Calculated properties

We ran PBE0-D3(BJ) on the gas-phase reaction Ir(allyl)(cod) → Ir(cod) + allyl (cod: 1,5-cyclooctadiene) (remark: not checked against measurements) and found that its bond dissociation enthalpy at 298 K is 373.0 kJ/mol and its reaction entropy at 298 K and 1 bar is 196 J/(mol K).
When the reaction Ru(EtCp)2 → C14H17Ru* + H* (by C-H scission; Ru(EtCp)2 = bis(ethylcyclopentadienyl)ruthenium) at a full inhibitor layer of bis(dimethylamino)dimethylsilane (bound by SiMe2(NMe2)2 → SiC6H17N2* + ½ H2; 1.9 per nm²), less one molecule per cell, on bare Ru(0001) (1.57 nm² cell, gas at 10 Pa) is calculated with transition-state theory on optB88-vdW//r²SCAN+rVV10 (remark: not checked against measurements; an unconfirmed saddle; with estimated vibrations), the Arrhenius activation energy of the reaction from the adsorbed state (250 °C) is 0.36 eV, the log10 of the rate constant of the reaction from the adsorbed state in s⁻¹ (250 °C) is 9.3, the log10 of the reverse rate constant in s⁻¹ (250 °C) is 8.9 and the log10 of the reaction probability per collision (250 °C) is 0.0.
When a C atom (bonded to 3 C) of intact adsorbed benzaldehyde on Al2O3 (amorphous, 7.2 surface OH per nm²) (coverage 0.90 per nm²) is calculated with r²SCAN on r²SCAN+rVV10 geometries (remark: one small patch, and a learned potential made the glass; the surface is metastable, as it has a lower form; less sure, as electrons probably drifted into a level that the hole pulls down), the Bader charge of C (with the core hole, counting its charge) is -1.24 e and the adsorbate's gain of Bader electrons with the core hole (which overstates the charge transfer) is 0.14.
When an inhibitor layer of (dimethylamino)trimethylsilane (bound by SiMe3(NMe2) + H* → SiC3H9* + C2H7N) on amorphous Si2N2O with 1.7 NH2, 3.4 OH and 3.4 NH per nm² (1.18 nm² cell) is calculated with r²SCAN+rVV10 (remark: this method missed its lab check on layers' densities and losses; one patch of a glass that a learned potential made; the slab has a lower form), the reaction energy per added molecule (from 0 to 0.8 per nm²) is -1.01 eV, the reaction energy per added molecule (from 0.8 to 1.7 per nm²) is -0.84 eV, the reaction energy per added molecule (from 1.7 to 2.5 per nm²) is -0.45 eV and the reaction energy per added molecule (from 2.5 to 3.4 per nm²) is 0.16 eV.
When a substrate-free ZrO2 film 6 cation layers thick, cut parallel to the (110) plane of the tetragonal P42/nmc crystal (indexed on a 3.6 × 3.6 × 5.2 Å cell, with 2 HCl taken up on each face per 26 Å² cell) is calculated with r²SCAN on r²SCAN+rVV10 geometries (remark: not checked against measurements), the energy of the crystal that it was cut from relative to the bulk monoclinic (P21/c) phase is 79.8 meV per cation.
When polar orthorhombic (Pca21) HfO2 with Gd on 3.12% of the cation sites and F on 1.56% of the anion sites (stress-free, one quasi-random Hf31GdO63F cell, single domain, axis 1 the long one and 3 along the polarization as counted from fluorite) is calculated with HSE (remark: not checked against measurements), the elastic constant C11 is 371 GPa, the elastic constant C22 is 416 GPa, the elastic constant C33 is 407 GPa, the elastic constant C23 is 133 GPa, the elastic constant C13 is 105 GPa and the elastic constant C12 is 142 GPa.
When the gas-phase abstraction SiH(CH3)3 + OH → Si(CH3)3 + H2O is calculated with PBE0-D3(BJ)//ωB97X-D3(BJ), the reaction enthalpy at 298 K is -103.2 kJ/mol.
We ran r²SCAN on amorphous indium gallium oxide (In:Ga = 1:5 in atomic ratio) with interstitial oxygen (at a site where it rests at charge 0 as a peroxide ion, with O bonded to Ga at 1.88 Å, Ga at 1.96 Å, and O bonded to Ga at 1.87 Å) (remark: a learned potential made the glass; not checked against measurements, and a related check on crystals missed; a single hole may be bound too weakly; one site in one model) and found that its transition level below conduction band (0/-1) is 0.83 eV, its transition level below conduction band (-1/-2) is 1.26 eV, its transition level above valence band (0/-1) is 0.85 eV and its transition level above valence band (-1/-2) is 0.42 eV.
When the reaction [CH3S]* + Hf(NMe2)4 → NMe2* + [CH3S]Hf(NMe2)3 (Hf(NMe2)4 = tetrakis(dimethylamido)hafnium) at a full inhibitor layer of methanethiol (bound by MeSH → CH3S* + ½ H2; 6.1 per nm²) on bare Cu(111) (1.48 nm² cell) is calculated with rev-vdW-DF2//r²SCAN+rVV10 (remark: not checked against measurements; the separated products may be too high), the reaction energy (from the separated reactants to the separated products) is 1.47 eV.
We ran one-shot HSE06 on r²SCAN+rVV10 orbitals and geometries on a cubic MgO (100) slab model (rock salt, Fm-3m, 7 cation layers, no substrate) (3×3 cell, bare) (remark: this method missed its lab check; the k-mesh can miss a band edge) and found that its ionisation energy (from the bulk band edge, mean of both faces) is 6.24 eV.
When a C–B defect pair (C_O–B_Si) in α-quartz silica in P3221 (charge 0, spin 1/2, about C1 symmetry, nucleus: O with 2 Si at 1.61 to 1.62 Å, 2.79 Å from the atom with the most spin) is calculated with r²SCAN on HSE06 geometries (remark: in a test radical the isotropic part was over 25% off the all-electron value), the isotropic ¹⁷O hyperfine coupling a is -6.43 MHz and the axial ¹⁷O hyperfine coupling b (A∥ = a + 2b) is -3.02 MHz.
We ran r²SCAN+rVV10 on Ga/Cl co-substituted TiO2 (α-PbO2 type, 8 f.u., 1 Ga replacing Ti and 1 Cl replacing O) (lowest arrangement found, stress-free) (remark: this method missed its lab check; these methods wrongly put other TiO2 phases below rutile; the α-PbO2-type cell's phonons weren't tested) and found that its energy relative to the rutile phase is 5.7 meV per formula unit.
We ran r²SCAN on F_i defect in amorphous In-Ga-Zn oxide, cation ratio In:Ga:Zn = 3:2:1 (charge -1, as a fluoride ion, with F bonded to Zn at 2.07 Å, Ga at 2.16 Å, In at 2.33 Å) (remark: a learned potential made the glass) and found that its highest harmonic wavenumber of the defect's atoms, with the host held is 361 cm-1 and its Bader charge of that F is -0.81 e.
When the gas-phase reaction AlH2(hmds) → AlH2 + hmds (hmds: bis(trimethylsilyl)amido) is calculated with ωB97M-V//PBE0-D3(BJ) (remark: not checked against measurements), the bond dissociation enthalpy at 298 K is 475.4 kJ/mol, the Gibbs energy of reaction at 298 K and 1 bar is 419 kJ/mol, the Gibbs energy of reaction at 500 K and 1 bar is 381 kJ/mol and the Gibbs energy of reaction at 700 K and 1 bar is 344 kJ/mol.
We ran ωB97M-V//ωB97X-D3(BJ) on gas-phase cleavage of C2F5CH2OH⁺ into CF3CF2CH2 and OH with charge retention on OH (parent molecule: 2,2,3,3,3-pentafluoro-1-propanol) (remark: not checked against measurements) and found that its dissociation energy at 0 K is 6.15 eV.
We ran ωB97M-V//ωB97X-D3(BJ) on the dissociation of gas-phase MoOCl4⁺ into MoCl4⁺ and O (remark: not checked against measurements) and found that its dissociation energy at 0 K is 3.12 eV.
We ran PBEsol on rescaled r²SCAN geometries on Cl trapped at a vacancy of Al in cubic scandium trialuminide in Pm-3m (Cl next to 8 Al and 4 Sc, including the vacancy's formation, Cl taken from Cl2 gas, removed Al referred to the pure element) (remark: not checked against measurements) and found that its solution energy (without zero-point energy) is 1.23 eV and its solution energy (with zero-point energy from r2SCAN) is 1.23 eV.
We ran GGA-PBEsol on monoclinic osmium digermanide in C2/m (r2SCAN structure, axes b < c < a) (remark: it has a gap, or nearly one, in some functional, so may be no metal) and found that its mean Fermi velocity is 2.65 ×10⁵ m/s.
When an isolated Be⁰–Ni⁰ atom pair (lowest electronic state found, relative to the separate atoms) is calculated with scalar-relativistic ωB97M-V (remark: not checked against measurements), the interaction energy (1.4 Å apart) is 0.945 eV, the interaction energy (1.5 Å apart) is 0.049 eV and the interaction energy (1.6 Å apart) is -0.448 eV.
When the (100) 180° domain wall in orthorhombic Pca21 HfO2 (with the tetragonal pattern kept and the polar layers shifted by half a cell, strained across the polar axis by -1.5% along a and 0% along b) is calculated with LDA on r²SCAN+rVV10 geometries (remark: not checked against measurements), the wall energy is 539.9 mJ/m² and the barrier for the whole wall to move one step (with oxygen staying in its cation tetrahedron) is 10.0 mJ/m².
We ran r²SCAN on an O atom (bonded to 3 In; to 4 In without the defect; 2.74 Å from the defect) at an O vacancy (charge +2; the missing O was bonded to 3 In and 1 Zn; nearest metals In at 2.5 Å, In at 2.5 Å, In at 2.6 Å, Zn at 2.7 Å and In at 3.3 Å) in amorphous indium gallium zinc oxide with an atomic ratio of In:Ga:Zn = 10:1:1 (remark: not checked against measurements; a learned potential made the glass; without the cell's charged background, about 0.2 eV higher per unit of positive charge; with the core hole its sign may differ) and found that its initial-state O 1s binding-energy shift (relative to its element's mean in the defect-free film) is -0.12 eV and its initial-state O 1s binding-energy shift (relative to the same atom without the defect) is -0.17 eV.
When the AlBr⁺ + Br + 2e⁻ channel in electron ionization of gaseous AlBr2 is calculated with ωB97M-V//ωB97X-D3(BJ) (remark: not checked against measurements), the thermochemical threshold energy at 0 K is 11.23 eV.
We ran rev-vdW-DF2 on W(CO)6 on the 0.5 ML threefold-O (2×1) precovered Mo(110) surface (coverage 0.89 per nm², reacted: split into WC5O5 (on Mo and O) and CO (on Mo), 1 W-C bond opened) (remark: not checked against measurements; other products may be lower) and found that its reactive adsorption energy from the gas (negative if exothermic) is -1.05 eV.
When a B-for-N substitution in wurtzite aluminum nitride in P63mc (charge +4, B relaxed off the site, like an interstitial beside a vacancy, no free-carrier scattering, 1e20 defects/cm³, averaged over directions) is calculated with r²SCAN + T-matrix and Boltzmann transport (remark: this method missed its lab check on dopants that give free carriers; the defect's scattering is probably a little low), the reduction of the lattice thermal conductivity at 300 K is 68 % and the added thermal resistivity at 300 K is 6.1 m K/kW.
When the self-adatom on the (100) surface of face-centered cubic iridium (in a larger cell of 175 sites, ideal cut) is calculated with GGA-PBEsol (remark: the same calculation in r2SCAN missed its lab check), the migration barrier is 0.67 eV.
When the reaction AlCl2I* → AlClI* + Cl* on Al-terminated θ-CuAl2(001) is calculated with RPBE//rev-vdW-DF2 (remark: this method puts whole depositions too far uphill), the reaction energy (each species adsorbed separately) is 0.03 eV.
We ran HSE on a vacancy–Ti defect pair (V_In–Ti_In) in bixbyite indium oxide in Ia-3 (charge -1, spin 1/2, on the In site with 6 O at a mean 2.18 Å and the In site with 6 O at a mean 2.19 Å, about C1 symmetry, nucleus: Ti with 6 O at 1.82 to 2.22 Å, part of the defect, 5.28 Å from the atom with the most spin) (remark: not checked against measurements; this charge is never the stable one) and found that its quadrupole coupling eQVzz/h of ⁴⁷Ti is -30.5 MHz and its field-gradient asymmetry η is 0.77.
We ran a collision-limit estimate on PBE0-D3(BJ) on the gas-phase reaction Si(OMe)3(dmae) → Si(OMe)3 + dmae (dmae: 2-dimethylaminoethoxo) (remark: not checked against measurements) and found that its log10 of an upper bound on the high-pressure rate constant in s⁻¹ (200 °C) is -32.1, its log10 of an upper bound on the high-pressure rate constant in s⁻¹ (300 °C) is -22.8 and its log10 of an upper bound on the high-pressure rate constant in s⁻¹ (400 °C) is -16.3.
When the gas-phase dissociative ionization e⁻ + InMe(OiPr) → InMe⁺ + OiPr + 2 e⁻ is calculated with r²SCAN-D4//ωB97X-D3(BJ) (remark: not checked against measurements), the thermochemical threshold energy at 0 K is 9.25 eV.
When the reaction Al(N(CH3)2)3I* → Al(N(CH3)2)3* + I* on Al-terminated Al3Ti(110) is calculated with harmonic transition-state theory on rev-vdW-DF2 (remark: this method missed its lab check on barriers), the log10 of the forward rate constant in s⁻¹ (200 °C) is 6.9, the log10 of the forward rate constant in s⁻¹ (300 °C) is 8.1, the log10 of the forward rate constant in s⁻¹ (400 °C) is 9.0 and the log10 of the backward rate constant in s⁻¹ (300 °C, per site at unit coverages) is 2.5.
We ran LAK + Boltzmann transport with a constant mean free path on orthorhombic yttrium germanide (Y3Ge4) in Cmcm (r2SCAN structure, axes a < b < c) (remark: the same calculation in r2SCAN missed its lab check) and found that its apparent carrier density from the size of the mean Hall coefficient at 295 K is 0.918 ×10²² cm⁻³ and its Hall mobility at 295 K per nm of mean free path is 2.36 cm²/(V s).
When a C atom (in C11H13Hf; bonded to H, 2 C and Hf; one of 10 alike) of reacted HfCp2Me2 (split into C11H13ClHf (with Cl from the slab, with no bond to the surface) and CH3 (on Si)) on (2×1)-reconstructed Si(100) surface with each dimer atom capped by one Cl (coverage 0.85 per nm²) is calculated with r²SCAN ΔSCF on r²SCAN+rVV10 geometries (remark: its lab check passed, but had no case like this; other products may be lower), the core-level C 1s binding energy (from the vacuum level of the adsorbate-free surface, calibrated to one measured line) is 289.73 eV.